First-principles data

According to HSE, TiV2MoO10 in Pc, monoclinic has a calculated minimum vertical gap between the valence and conduction bands of 3.44 eV.

At the r²SCAN level, Zn4In8Se15S in R3m, rhombohedral shows an atomic volume of 24.7 Å³/atom.